Relaxed structures from a DFT study of interstitial B at the prismatic ⟨a⟩ edge dislocation in Ti (P63/mmc)

They can include metastable forms and reference structures, such as a clean host or a free molecule. Learned potentials proposed many of the starting structures, and made any amorphous part.

The defect in the dipole's cell (BTi648), relaxed in PBEsol with the first 414 atoms held:
649
Lattice="39.0903 0 0 1.3669 30.2865 0 0 0 9.1859" pbc="T T T"
Ti 32.385 1.411 0.001
Ti 35.373 1.464 0.001
Ti 38.375 1.549 0.001
Ti 2.349 1.72 0.001
Ti 5.351 1.794 0.001
Ti 8.366 1.8 0.001
Ti 11.387 1.804 0.001
Ti 30.874 3.868 0.001
Ti 33.861 3.909 0.001
Ti 36.849 3.979 0.001
Ti 0.764 4.079 0.001
Ti 3.854 4.269 0.001
Ti 6.862 4.295 0.001
Ti 9.87 4.295 0.001
Ti 12.877 4.305 0.001
Ti 15.878 4.289 0.001
Ti 26.432 6.398 0.001
Ti 29.382 6.362 0.001
Ti 32.337 6.375 0.001
Ti 35.302 6.436 0.001
Ti 23.477 6.478 0.001
Ti 38.282 6.525 0.001
Ti 2.228 6.642 0.002
Ti 20.506 6.574 0.001
Ti 17.483 6.685 0.001
Ti 5.391 6.898 0.001
Ti 8.375 6.884 0.002
Ti 11.351 6.891 0.001
Ti 14.333 6.92 0.001
Ti 27.943 8.894 0.002
Ti 30.827 8.877 0.002
Ti 33.71 8.913 0.002
Ti 25.071 8.961 0.001
Ti 36.578 9 0.001
Ti 22.211 9.059 0.001
Ti 39.423 9.109 0.001
Ti 19.377 9.171 0.001
Ti 3.113 9.296 0.001
Ti 16.602 9.344 0.001
Ti 5.839 9.607 0.001
Ti 8.523 9.632 0
Ti 11.192 9.638 0.001
Ti 13.875 9.627 0
Ti 29.385 11.42 0.002
Ti 32.224 11.43 0.001
Ti 26.554 11.479 0.002
Ti 35.054 11.508 0.001
Ti 23.729 11.575 0.001
Ti 37.869 11.627 0.001
Ti 20.923 11.703 0.001
Ti 1.561 11.802 0.001
Ti 18.141 11.864 0.001
Ti 4.327 12.024 0.001
Ti 15.372 12.058 0
Ti 7.117 12.158 0
Ti 9.85 12.176 0
Ti 12.583 12.172 0
Ti 30.789 13.971 0.002
Ti 33.586 14.032 0.001
Ti 36.386 14.142 0.001
Ti 39.161 14.312 0.001
Ti 2.85 14.49 0
Ti 16.836 14.532 0
Ti 5.649 14.619 0
Ti 14.035 14.642 0
Ti 8.451 14.713 0
Ti 11.234 14.721 0
Ti 34.924 16.655 0.001
Ti 37.693 16.821 0.001
Ti 1.383 16.986 0.001
Ti 4.19 17.102 0
Ti 7.008 17.199 0
Ti 12.66 17.216 0
Ti 9.834 17.254 0
Ti 36.209 19.306 0.001
Ti 38.987 19.47 0.001
Ti 2.712 19.585 0
Ti 5.546 19.679 0
Ti 8.393 19.742 0
Ti 11.25 19.751 0
Ti 37.467 21.936 0.001
Ti 1.205 22.046 0.001
Ti 4.048 22.139 0
Ti 6.919 22.209 0
Ti 9.806 22.24 0
Ti 12.693 22.23 0
Ti 38.474 24.483 0.001
Ti 2.381 24.583 0.001
Ti 5.343 24.656 0.001
Ti 8.299 24.703 0.001
Ti 11.252 24.716 0.001
Ti 36.793 26.791 0.001
Ti 39.858 26.967 0.001
Ti 3.774 27.076 0.001
Ti 6.763 27.138 0.001
Ti 9.754 27.17 0.001
Ti 12.748 27.167 0.001
Ti 35.273 29.254 0.001
Ti 38.268 29.313 0.001
Ti 2.236 29.48 0.001
Ti 5.241 29.573 0.001
Ti 8.236 29.614 0.001
Ti 11.249 29.623 0.001
Ti 33.896 0.686 2.298
Ti 36.899 0.769 2.298
Ti 0.867 0.935 2.298
Ti 3.864 1.004 2.298
Ti 6.856 1.041 2.298
Ti 9.875 1.048 2.298
Ti 12.889 1.037 2.298
Ti 32.376 3.125 2.298
Ti 35.368 3.178 2.298
Ti 38.373 3.281 2.298
Ti 2.346 3.454 2.298
Ti 5.339 3.489 2.298
Ti 8.357 3.471 2.298
Ti 11.383 3.473 2.298
Ti 14.395 3.491 2.297
Ti 27.9 5.572 2.298
Ti 30.854 5.567 2.298
Ti 33.814 5.604 2.298
Ti 36.776 5.669 2.298
Ti 0.678 5.772 2.298
Ti 19.022 5.796 2.297
Ti 3.771 5.925 2.298
Ti 6.843 5.861 2.298
Ti 9.865 5.852 2.298
Ti 12.887 5.869 2.298
Ti 15.95 5.94 2.297
Ti 29.377 8.042 2.298
Ti 23.627 8.146 2.298
Ti 26.494 8.072 2.298
Ti 32.266 8.056 2.298
Ti 35.148 8.111 2.298
Ti 20.787 8.239 2.297
Ti 38.002 8.199 2.298
Ti 1.756 8.311 2.298
Ti 7.156 8.42 2.299
Ti 9.861 8.409 2.297
Ti 12.566 8.43 2.298
Ti 17.958 8.35 2.297
Ti 4.507 8.522 2.297
Ti 15.214 8.545 2.297
Ti 27.948 10.547 2.298
Ti 30.805 10.533 2.298
Ti 25.107 10.613 2.298
Ti 33.66 10.571 2.298
Ti 22.278 10.708 2.297
Ti 36.501 10.655 2.298
Ti 19.467 10.822 2.297
Ti 39.325 10.765 2.298
Ti 3.027 10.933 2.298
Ti 8.491 11.031 2.296
Ti 11.216 11.036 2.297
Ti 16.682 10.976 2.297
Ti 5.783 11.106 2.297
Ti 13.925 11.126 2.296
Ti 29.373 13.038 2.298
Ti 26.55 13.103 2.298
Ti 32.21 13.051 2.298
Ti 35.032 13.135 2.298
Ti 37.844 13.247 2.298
Ti 20.94 13.322 2.297
Ti 1.539 13.408 2.297
Ti 18.159 13.468 2.297
Ti 4.312 13.583 2.297
Ti 15.382 13.616 2.296
Ti 7.101 13.678 2.296
Ti 9.845 13.676 2.296
Ti 12.59 13.691 2.296
Ti 33.584 15.617 2.298
Ti 36.382 15.738 2.298
Ti 39.16 15.911 2.297
Ti 2.842 16.089 2.297
Ti 5.642 16.208 2.297
Ti 14.029 16.231 2.296
Ti 8.444 16.283 2.297
Ti 11.225 16.29 2.296
Ti 34.911 18.2 2.297
Ti 37.671 18.414 2.297
Ti 1.352 18.601 2.297
Ti 4.16 18.729 2.297
Ti 6.988 18.82 2.297
Ti 12.653 18.835 2.297
Ti 9.82 18.866 2.297
Ti 36.125 20.921 2.298
Ti 38.881 21.12 2.297
Ti 2.621 21.239 2.297
Ti 5.482 21.335 2.297
Ti 8.358 21.395 2.297
Ti 11.242 21.402 2.297
Ti 36.908 23.605 2.297
Ti 39.953 23.716 2.297
Ti 3.851 23.811 2.297
Ti 6.816 23.886 2.297
Ti 9.772 23.919 2.297
Ti 38.375 26.168 2.297
Ti 2.291 26.268 2.297
Ti 5.279 26.346 2.297
Ti 8.265 26.399 2.297
Ti 11.247 26.414 2.297
Ti 36.784 28.528 2.297
Ti 39.85 28.698 2.297
Ti 3.764 28.789 2.297
Ti 6.75 28.849 2.297
Ti 9.744 28.885 2.297
Ti 12.745 28.879 2.297
Ti 32.385 1.41 4.594
Ti 35.373 1.464 4.594
Ti 38.375 1.549 4.594
Ti 2.349 1.72 4.594
Ti 5.351 1.794 4.594
Ti 8.366 1.8 4.594
Ti 11.387 1.803 4.594
Ti 30.874 3.868 4.594
Ti 33.861 3.909 4.594
Ti 36.849 3.979 4.594
Ti 0.764 4.079 4.594
Ti 3.854 4.269 4.594
Ti 6.862 4.295 4.594
Ti 9.87 4.295 4.594
Ti 12.877 4.305 4.594
Ti 15.878 4.289 4.594
Ti 26.432 6.398 4.594
Ti 29.382 6.362 4.594
Ti 32.337 6.375 4.594
Ti 35.302 6.436 4.594
Ti 23.477 6.478 4.594
Ti 38.282 6.525 4.594
Ti 2.228 6.642 4.595
Ti 20.506 6.574 4.594
Ti 17.483 6.685 4.594
Ti 5.39 6.898 4.594
Ti 8.375 6.884 4.595
Ti 11.351 6.89 4.594
Ti 14.332 6.92 4.594
Ti 27.943 8.894 4.594
Ti 30.827 8.877 4.595
Ti 33.71 8.913 4.595
Ti 25.071 8.961 4.594
Ti 36.578 9 4.594
Ti 22.211 9.059 4.594
Ti 39.423 9.109 4.594
Ti 19.377 9.171 4.594
Ti 3.113 9.296 4.594
Ti 16.602 9.344 4.594
Ti 5.839 9.607 4.594
Ti 8.523 9.632 4.593
Ti 11.192 9.638 4.594
Ti 13.875 9.628 4.593
Ti 29.385 11.419 4.595
Ti 32.224 11.43 4.594
Ti 26.554 11.479 4.594
Ti 35.054 11.508 4.594
Ti 23.729 11.575 4.594
Ti 37.869 11.626 4.594
Ti 20.923 11.703 4.594
Ti 1.561 11.802 4.594
Ti 18.142 11.864 4.594
Ti 4.327 12.024 4.593
Ti 15.372 12.058 4.593
Ti 7.117 12.158 4.593
Ti 9.85 12.176 4.593
Ti 12.583 12.172 4.593
Ti 30.789 13.971 4.595
Ti 33.586 14.032 4.594
Ti 36.386 14.142 4.594
Ti 39.161 14.313 4.594
Ti 2.85 14.49 4.593
Ti 16.836 14.532 4.593
Ti 5.649 14.619 4.593
Ti 14.035 14.642 4.593
Ti 8.451 14.714 4.593
Ti 11.234 14.721 4.593
Ti 34.924 16.655 4.594
Ti 37.693 16.821 4.594
Ti 1.383 16.986 4.594
Ti 4.19 17.102 4.593
Ti 7.008 17.199 4.593
Ti 12.66 17.216 4.593
Ti 9.834 17.254 4.593
Ti 36.209 19.306 4.594
Ti 38.987 19.47 4.594
Ti 2.712 19.585 4.593
Ti 5.546 19.679 4.593
Ti 8.393 19.742 4.593
Ti 11.25 19.751 4.593
Ti 37.467 21.935 4.594
Ti 1.205 22.046 4.594
Ti 4.048 22.139 4.593
Ti 6.919 22.209 4.593
Ti 9.806 22.24 4.593
Ti 12.693 22.23 4.593
Ti 38.474 24.483 4.594
Ti 2.381 24.582 4.593
Ti 5.343 24.656 4.594
Ti 8.299 24.703 4.593
Ti 11.252 24.716 4.593
Ti 36.793 26.791 4.594
Ti 39.858 26.967 4.594
Ti 3.774 27.076 4.594
Ti 6.763 27.138 4.594
Ti 9.754 27.17 4.594
Ti 12.748 27.167 4.594
Ti 35.273 29.254 4.594
Ti 38.268 29.313 4.594
Ti 2.236 29.48 4.594
Ti 5.241 29.573 4.594
Ti 8.236 29.614 4.594
Ti 11.249 29.623 4.594
Ti 33.896 0.685 6.891
Ti 36.899 0.769 6.89
Ti 0.867 0.935 6.891
Ti 3.864 1.004 6.89
Ti 6.856 1.041 6.891
Ti 9.875 1.048 6.891
Ti 12.889 1.037 6.89
Ti 32.376 3.125 6.891
Ti 35.368 3.178 6.891
Ti 38.373 3.281 6.891
Ti 2.346 3.454 6.891
Ti 5.339 3.489 6.891
Ti 8.357 3.471 6.891
Ti 11.383 3.473 6.891
Ti 14.395 3.491 6.89
Ti 27.901 5.572 6.891
Ti 30.854 5.567 6.891
Ti 33.814 5.604 6.891
Ti 36.776 5.669 6.891
Ti 0.678 5.773 6.891
Ti 19.022 5.796 6.89
Ti 3.771 5.925 6.891
Ti 6.843 5.861 6.89
Ti 9.865 5.852 6.891
Ti 12.887 5.869 6.891
Ti 15.95 5.94 6.89
Ti 29.377 8.042 6.891
Ti 23.627 8.146 6.891
Ti 26.494 8.072 6.891
Ti 32.266 8.056 6.891
Ti 35.148 8.111 6.891
Ti 20.787 8.239 6.89
Ti 38.002 8.199 6.891
Ti 1.756 8.311 6.891
Ti 7.156 8.42 6.893
Ti 9.861 8.409 6.89
Ti 12.566 8.43 6.89
Ti 17.958 8.35 6.89
Ti 4.507 8.522 6.89
Ti 15.214 8.545 6.89
Ti 27.948 10.547 6.891
Ti 30.805 10.533 6.891
Ti 25.107 10.613 6.891
Ti 33.66 10.571 6.891
Ti 22.278 10.708 6.89
Ti 36.501 10.655 6.891
Ti 19.467 10.822 6.89
Ti 39.325 10.765 6.891
Ti 3.027 10.933 6.891
Ti 8.491 11.031 6.889
Ti 11.216 11.037 6.89
Ti 16.682 10.977 6.89
Ti 5.783 11.106 6.89
Ti 13.925 11.126 6.889
Ti 29.373 13.038 6.891
Ti 26.55 13.103 6.891
Ti 32.21 13.051 6.891
Ti 35.033 13.135 6.891
Ti 37.844 13.247 6.891
Ti 20.94 13.322 6.89
Ti 1.539 13.408 6.89
Ti 18.159 13.468 6.89
Ti 4.312 13.583 6.89
Ti 15.382 13.616 6.889
Ti 7.101 13.678 6.889
Ti 9.845 13.676 6.89
Ti 12.59 13.691 6.889
Ti 33.584 15.617 6.891
Ti 36.382 15.738 6.891
Ti 39.16 15.911 6.89
Ti 2.842 16.089 6.89
Ti 5.642 16.209 6.89
Ti 14.029 16.231 6.89
Ti 8.444 16.283 6.89
Ti 11.226 16.29 6.89
Ti 34.912 18.2 6.89
Ti 37.67 18.414 6.89
Ti 1.352 18.601 6.89
Ti 4.16 18.729 6.89
Ti 6.988 18.82 6.89
Ti 12.653 18.835 6.89
Ti 9.82 18.866 6.89
Ti 36.125 20.92 6.891
Ti 38.881 21.12 6.891
Ti 2.621 21.239 6.89
Ti 5.482 21.335 6.89
Ti 8.358 21.395 6.89
Ti 11.242 21.402 6.89
Ti 36.907 23.605 6.89
Ti 39.953 23.716 6.89
Ti 3.851 23.811 6.89
Ti 6.816 23.886 6.89
Ti 9.772 23.919 6.89
Ti 38.375 26.168 6.89
Ti 2.291 26.268 6.89
Ti 5.279 26.346 6.89
Ti 8.265 26.399 6.89
Ti 11.247 26.414 6.89
Ti 36.784 28.528 6.89
Ti 39.85 28.698 6.89
Ti 3.764 28.789 6.89
Ti 6.75 28.849 6.89
Ti 9.744 28.885 6.89
Ti 12.745 28.879 6.89
Ti 26.398 1.435 0.005
Ti 29.395 1.395 0.002
Ti 23.419 1.467 0.005
Ti 20.424 1.563 0.013
Ti 17.379 1.742 0.005
Ti 14.392 1.803 0.004
Ti 24.914 3.933 0.004
Ti 27.896 3.879 0.002
Ti 21.937 4.007 0.004
Ti 18.95 4.111 0.005
Ti 19.622 14.386 0.002
Ti 15.476 17.132 0.006
Ti 19.75 19.521 0.037
Ti 16.93 19.619 0.013
Ti 15.571 22.177 0.016
Ti 17.142 24.632 0.04
Ti 14.199 24.688 0.002
Ti 27.784 26.826 0.012
Ti 18.697 27.047 0.007
Ti 21.62 26.986 0.021
Ti 15.733 27.127 0.02
Ti 29.265 29.242 0.001
Ti 32.28 29.233 -0.001
Ti 23.269 29.268 0.013
Ti 26.289 29.282 0.003
Ti 20.214 29.506 0.024
Ti 14.254 29.613 0.002
Ti 17.235 29.574 0.01
Ti 21.256 21.983 0.072
Ti 20.116 24.543 0.117
Ti 24.895 23.36 1.963
Ti 27.88 23.347 2.238
Ti 23.168 26.213 2.21
Ti 21.898 0.749 2.303
Ti 24.878 0.684 2.308
Ti 27.871 0.657 2.297
Ti 30.892 0.656 2.298
Ti 18.839 0.938 2.309
Ti 15.874 0.994 2.304
Ti 26.386 3.133 2.302
Ti 29.378 3.105 2.299
Ti 23.402 3.178 2.3
Ti 20.421 3.289 2.305
Ti 17.371 3.46 2.3
Ti 24.947 5.619 2.3
Ti 22.001 5.69 2.298
Ti 23.737 13.192 2.296
Ti 30.778 15.543 2.295
Ti 27.98 15.587 2.293
Ti 25.183 15.684 2.285
Ti 22.39 15.808 2.293
Ti 19.615 16.002 2.296
Ti 16.839 16.132 2.298
Ti 26.625 18.139 2.297
Ti 29.399 18.086 2.284
Ti 32.13 18.091 2.289
Ti 23.854 18.302 2.288
Ti 21.116 18.513 2.297
Ti 18.299 18.645 2.308
Ti 15.478 18.765 2.302
Ti 28.084 20.62 2.261
Ti 30.746 20.636 2.284
Ti 33.414 20.625 2.291
Ti 25.373 20.704 2.261
Ti 22.652 20.978 2.285
Ti 19.832 21.215 2.324
Ti 14.12 21.348 2.299
Ti 17.005 21.283 2.306
Ti 33.769 23.347 2.292
Ti 30.81 23.387 2.28
Ti 18.636 23.719 2.322
Ti 15.652 23.849 2.311
Ti 12.722 23.905 2.3
Ti 26.145 25.908 2.319
Ti 29.251 25.957 2.284
Ti 32.276 25.972 2.291
Ti 35.277 25.985 2.295
Ti 20.16 26.246 2.329
Ti 17.221 26.31 2.319
Ti 14.224 26.373 2.302
Ti 24.764 28.502 2.293
Ti 27.733 28.466 2.3
Ti 30.753 28.472 2.293
Ti 33.778 28.472 2.295
Ti 21.678 28.693 2.317
Ti 15.728 28.836 2.306
Ti 18.699 28.754 2.307
Ti 21.917 23.73 2.445
B 24.388 24.817 3.459
Ti 24.109 22.144 4.425
Ti 26.395 1.419 4.595
Ti 29.387 1.388 4.592
Ti 23.405 1.475 4.607
Ti 20.434 1.556 4.601
Ti 17.379 1.743 4.601
Ti 14.393 1.801 4.595
Ti 24.91 3.928 4.596
Ti 27.895 3.877 4.594
Ti 21.94 4.012 4.599
Ti 18.948 4.109 4.595
Ti 27.994 14.011 4.592
Ti 25.189 14.1 4.59
Ti 22.4 14.224 4.595
Ti 19.624 14.389 4.59
Ti 26.622 16.625 4.586
Ti 29.401 16.578 4.585
Ti 32.141 16.574 4.589
Ti 23.856 16.753 4.588
Ti 21.088 16.912 4.59
Ti 18.289 17.036 4.602
Ti 15.477 17.132 4.591
Ti 33.465 19.146 4.59
Ti 28.054 19.166 4.565
Ti 30.765 19.226 4.58
Ti 25.279 19.309 4.585
Ti 22.563 19.425 4.605
Ti 19.763 19.529 4.581
Ti 16.93 19.624 4.596
Ti 14.095 19.704 4.601
Ti 26.765 21.702 4.569
Ti 34.739 21.734 4.591
Ti 29.408 21.853 4.578
Ti 32.102 21.855 4.573
Ti 21.252 22.034 4.586
Ti 18.412 22.092 4.638
Ti 15.561 22.172 4.599
Ti 26.248 24.307 4.607
Ti 35.363 24.341 4.588
Ti 29.306 24.415 4.582
Ti 32.324 24.416 4.585
Ti 20.046 24.522 4.594
Ti 17.139 24.623 4.601
Ti 14.198 24.69 4.607
Ti 27.732 26.776 4.581
Ti 30.767 26.803 4.583
Ti 33.803 26.787 4.591
Ti 21.666 26.948 4.625
Ti 15.725 27.128 4.596
Ti 18.705 27.065 4.628
Ti 29.249 29.23 4.588
Ti 32.274 29.225 4.589
Ti 23.27 29.296 4.624
Ti 26.244 29.25 4.599
Ti 20.215 29.489 4.599
Ti 14.256 29.615 4.597
Ti 17.244 29.57 4.605
Ti 24.716 26.738 4.651
Ti 22.926 24.462 4.998
Ti 22.684 21.169 6.801
Ti 24.894 0.697 6.888
Ti 27.88 0.663 6.891
Ti 30.894 0.657 6.888
Ti 21.882 0.766 6.909
Ti 18.839 0.932 6.895
Ti 15.867 0.996 6.897
Ti 26.389 3.136 6.89
Ti 29.381 3.107 6.889
Ti 23.403 3.187 6.897
Ti 20.412 3.29 6.894
Ti 17.372 3.462 6.894
Ti 24.948 5.62 6.891
Ti 21.999 5.693 6.893
Ti 23.74 13.194 6.888
Ti 30.779 15.544 6.886
Ti 27.98 15.589 6.88
Ti 25.181 15.689 6.884
Ti 22.393 15.827 6.881
Ti 19.62 15.988 6.887
Ti 16.832 16.133 6.89
Ti 29.396 18.089 6.878
Ti 32.129 18.089 6.886
Ti 26.635 18.159 6.862
Ti 23.872 18.326 6.878
Ti 21.081 18.518 6.885
Ti 15.487 18.749 6.893
Ti 18.311 18.671 6.893
Ti 28.09 20.599 6.869
Ti 30.751 20.629 6.875
Ti 33.414 20.628 6.883
Ti 25.363 20.793 6.867
Ti 19.864 21.126 6.903
Ti 16.968 21.26 6.904
Ti 14.117 21.36 6.896
Ti 27.883 23.312 6.851
Ti 33.775 23.349 6.879
Ti 30.818 23.376 6.864
Ti 15.67 23.838 6.904
Ti 18.589 23.787 6.935
Ti 12.714 23.904 6.892
Ti 26.306 25.993 6.889
Ti 29.263 25.978 6.878
Ti 32.273 25.975 6.881
Ti 35.278 25.983 6.887
Ti 20.188 26.176 6.914
Ti 17.171 26.306 6.902
Ti 14.222 26.384 6.898
Ti 27.754 28.478 6.88
Ti 30.763 28.477 6.883
Ti 33.779 28.474 6.888
Ti 24.777 28.55 6.914
Ti 21.637 28.696 6.908
Ti 15.732 28.827 6.898
Ti 18.707 28.766 6.909
Ti 24.771 23.537 6.957
Ti 21.412 23.599 7.038
Ti 23.126 26.276 6.983
Ti 22.552 19.414 9.129
Ti 24.015 21.785 9.092
Ti 26.728 21.794 9.142
Ti 26.442 24.397 9.102
Ti 23.113 24.455 9.14
Ti 27.995 14.013 9.185
Ti 25.19 14.094 9.183
Ti 22.399 14.222 9.18
Ti 26.64 16.619 9.172
Ti 29.406 16.576 9.178
Ti 32.141 16.572 9.184
Ti 23.845 16.736 9.176
Ti 21.083 16.902 9.183
Ti 18.287 17.035 9.181
Ti 33.466 19.148 9.181
Ti 25.326 19.19 9.164
Ti 28.045 19.174 9.176
Ti 30.762 19.234 9.177
Ti 14.098 19.703 9.184
Ti 34.739 21.736 9.184
Ti 29.409 21.86 9.173
Ti 32.102 21.853 9.172
Ti 18.439 22.089 9.175
Ti 35.367 24.34 9.184
Ti 29.366 24.422 9.151
Ti 32.343 24.415 9.174
Ti 24.832 26.782 9.162
Ti 30.794 26.812 9.183
Ti 33.808 26.787 9.182

The defect in the perfect supercell (BTi256), relaxed in PBEsol with the first 40 atoms held:
257
Lattice="23.2114 0 0 11.6057 20.1017 0 0 0 9.1859" pbc="T T T"
Ti 14.507 1.675 0
Ti 14.507 6.701 0
Ti 10.155 9.213 0
Ti 18.859 9.213 0
Ti 23.212 11.726 0
Ti 26.113 11.726 0
Ti 29.014 11.726 0
Ti 24.662 14.239 0
Ti 27.564 14.239 0
Ti 26.113 16.751 0
Ti 14.507 3.35 2.297
Ti 13.056 5.863 2.297
Ti 15.958 5.863 2.297
Ti 11.606 8.376 2.297
Ti 14.507 8.376 2.297
Ti 17.409 8.376 2.297
Ti 7.254 10.888 2.297
Ti 21.761 10.888 2.297
Ti 26.113 13.401 2.297
Ti 26.113 18.427 2.297
Ti 14.507 1.675 4.593
Ti 14.507 6.701 4.593
Ti 10.155 9.213 4.593
Ti 18.859 9.213 4.593
Ti 23.212 11.726 4.593
Ti 26.113 11.726 4.593
Ti 29.014 11.726 4.593
Ti 24.662 14.239 4.593
Ti 27.564 14.239 4.593
Ti 26.113 16.751 4.593
Ti 14.507 3.35 6.889
Ti 13.056 5.863 6.889
Ti 15.958 5.863 6.889
Ti 11.606 8.376 6.889
Ti 14.507 8.376 6.889
Ti 17.409 8.376 6.889
Ti 7.254 10.888 6.889
Ti 21.761 10.888 6.889
Ti 26.113 13.401 6.889
Ti 26.113 18.427 6.889
Ti 2.901 1.704 0.019
Ti 5.864 1.711 0.031
Ti 8.725 1.675 0.009
Ti 11.613 1.677 0
Ti 17.402 1.678 0
Ti 20.291 1.676 0.009
Ti 23.153 1.71 0.029
Ti 7.263 4.206 0.008
Ti 10.165 4.194 0.004
Ti 13.06 4.19 0.001
Ti 15.956 4.19 0.001
Ti 18.852 4.194 0.004
Ti 21.752 4.206 0.008
Ti 8.71 6.706 0
Ti 11.609 6.703 0.001
Ti 17.407 6.703 0.001
Ti 20.306 6.707 0
Ti 7.256 9.217 0
Ti 13.057 9.211 0.001
Ti 15.96 9.211 0.001
Ti 21.76 9.217 0
Ti 8.704 11.724 0
Ti 11.605 11.719 0
Ti 14.509 11.716 0.004
Ti 17.412 11.72 0
Ti 20.313 11.723 0
Ti 13.047 14.222 0.009
Ti 15.97 14.222 0.008
Ti 14.508 16.682 0.029
Ti 15.985 19.249 0.02
Ti 13.032 19.25 0.02
Ti 24.666 19.264 0
Ti 27.562 19.264 0
Ti 7.26 0.824 2.31
Ti 10.164 0.835 2.301
Ti 13.058 0.837 2.297
Ti 15.954 0.838 2.297
Ti 18.847 0.835 2.301
Ti 21.752 0.824 2.309
Ti 1.424 0.852 2.276
Ti 4.375 0.851 2.277
Ti 8.7 3.348 2.298
Ti 11.605 3.349 2.298
Ti 17.408 3.349 2.298
Ti 20.313 3.348 2.299
Ti 2.9 3.419 2.266
Ti 5.795 3.363 2.311
Ti 23.217 3.364 2.309
Ti 4.361 5.879 2.288
Ti 7.256 5.872 2.301
Ti 10.154 5.864 2.298
Ti 18.859 5.864 2.298
Ti 21.756 5.872 2.301
Ti 24.65 5.88 2.288
Ti 5.804 8.382 2.296
Ti 8.705 8.377 2.297
Ti 20.308 8.378 2.297
Ti 23.208 8.382 2.297
Ti 26.112 8.386 2.292
Ti 10.153 10.885 2.297
Ti 13.055 10.888 2.298
Ti 15.959 10.888 2.298
Ti 18.86 10.885 2.297
Ti 24.661 10.891 2.296
Ti 27.563 10.89 2.296
Ti 8.698 13.395 2.296
Ti 11.598 13.392 2.301
Ti 14.507 13.405 2.298
Ti 17.415 13.392 2.301
Ti 20.314 13.395 2.297
Ti 23.213 13.398 2.296
Ti 29.011 13.399 2.296
Ti 10.145 15.895 2.288
Ti 13.04 15.912 2.31
Ti 15.972 15.912 2.309
Ti 18.868 15.895 2.288
Ti 21.769 15.908 2.292
Ti 24.664 15.912 2.296
Ti 27.56 15.912 2.296
Ti 30.455 15.908 2.293
Ti 11.544 18.391 2.267
Ti 14.506 18.395 2.275
Ti 17.468 18.391 2.267
Ti 20.329 18.427 2.288
Ti 23.218 18.424 2.296
Ti 29.007 18.424 2.296
Ti 31.895 18.427 2.289
Ti 2.903 1.735 4.473
Ti 13.008 19.235 4.472
Ti 16.01 19.235 4.471
Ti 5.812 1.68 4.591
Ti 8.709 1.681 4.594
Ti 11.612 1.677 4.596
Ti 17.403 1.677 4.595
Ti 20.305 1.68 4.593
Ti 23.203 1.682 4.59
Ti 4.355 4.214 4.588
Ti 7.262 4.19 4.594
Ti 10.156 4.188 4.593
Ti 13.058 4.19 4.593
Ti 15.958 4.19 4.593
Ti 18.86 4.189 4.593
Ti 21.755 4.19 4.594
Ti 24.661 4.213 4.588
Ti 5.804 6.705 4.593
Ti 8.709 6.705 4.596
Ti 11.608 6.701 4.593
Ti 17.408 6.701 4.593
Ti 20.307 6.706 4.595
Ti 23.212 6.706 4.593
Ti 26.114 6.709 4.585
Ti 7.256 9.215 4.593
Ti 13.059 9.213 4.593
Ti 15.958 9.212 4.593
Ti 21.759 9.215 4.593
Ti 24.663 9.217 4.593
Ti 27.564 9.217 4.593
Ti 8.705 11.724 4.593
Ti 11.605 11.72 4.595
Ti 14.508 11.726 4.593
Ti 17.412 11.721 4.595
Ti 20.311 11.723 4.593
Ti 10.153 14.236 4.593
Ti 13.059 14.232 4.593
Ti 15.957 14.232 4.593
Ti 18.864 14.236 4.593
Ti 21.765 14.238 4.593
Ti 30.463 14.238 4.593
Ti 11.586 16.738 4.587
Ti 14.508 16.741 4.59
Ti 17.431 16.737 4.588
Ti 20.318 16.748 4.585
Ti 31.91 16.748 4.585
Ti 23.215 16.75 4.593
Ti 29.013 16.75 4.593
Ti 18.884 19.255 4.589
Ti 21.767 19.263 4.593
Ti 24.665 19.266 4.593
Ti 27.563 19.266 4.593
Ti 30.461 19.264 4.593
Ti 33.346 19.255 4.588
B 2.904 0.001 5.741
Ti 7.275 0.848 6.896
Ti 10.158 0.839 6.889
Ti 13.057 0.836 6.89
Ti 15.955 0.836 6.889
Ti 18.853 0.839 6.889
Ti 21.736 0.848 6.894
Ti 2.9 3.36 6.892
Ti 5.822 3.364 6.895
Ti 8.71 3.354 6.898
Ti 11.608 3.352 6.89
Ti 17.405 3.352 6.89
Ti 20.302 3.353 6.897
Ti 23.191 3.364 6.894
Ti 4.349 5.869 6.889
Ti 7.256 5.865 6.89
Ti 10.157 5.864 6.89
Ti 18.856 5.864 6.889
Ti 21.756 5.865 6.889
Ti 24.664 5.869 6.889
Ti 5.804 8.381 6.887
Ti 8.704 8.377 6.89
Ti 20.309 8.378 6.889
Ti 23.209 8.38 6.887
Ti 26.112 8.376 6.889
Ti 10.152 10.886 6.889
Ti 13.056 10.885 6.89
Ti 15.957 10.885 6.889
Ti 18.861 10.886 6.889
Ti 24.662 10.889 6.889
Ti 27.562 10.889 6.889
Ti 8.7 13.396 6.887
Ti 11.604 13.395 6.889
Ti 14.506 13.393 6.897
Ti 17.408 13.396 6.889
Ti 20.313 13.396 6.887
Ti 23.213 13.4 6.889
Ti 29.011 13.401 6.889
Ti 10.146 15.912 6.889
Ti 13.052 15.887 6.894
Ti 15.96 15.888 6.894
Ti 18.866 15.912 6.889
Ti 21.76 15.913 6.889
Ti 24.662 15.912 6.889
Ti 27.562 15.912 6.889
Ti 30.464 15.913 6.89
Ti 11.595 18.42 6.892
Ti 17.416 18.421 6.892
Ti 20.314 18.421 6.889
Ti 23.217 18.425 6.888
Ti 29.008 18.425 6.887
Ti 31.909 18.42 6.888
Ti 1.397 0.864 7.008
Ti 4.403 0.866 7.012
Ti 14.504 18.367 7.009
Ti 4.368 4.188 9.173
Ti 24.648 4.19 9.173
Ti 5.811 6.709 9.182
Ti 23.206 6.709 9.181
Ti 26.114 6.697 9.184
Ti 24.662 9.214 9.184
Ti 27.565 9.213 9.185
Ti 10.152 14.229 9.181
Ti 18.864 14.229 9.181
Ti 21.761 14.238 9.184
Ti 30.466 14.238 9.185
Ti 11.614 16.738 9.172
Ti 17.402 16.738 9.173
Ti 20.308 16.754 9.184
Ti 23.212 16.753 9.185
Ti 29.014 16.753 9.185
Ti 31.92 16.754 9.185
Ti 18.868 19.277 9.172
Ti 21.772 19.267 9.181
Ti 30.456 19.266 9.182
Ti 33.359 19.277 9.172
